Computed values

PBE+U gives Na3LiCr2O6 in C2/m a net magnetic moment μ of 0.33 μB/atom.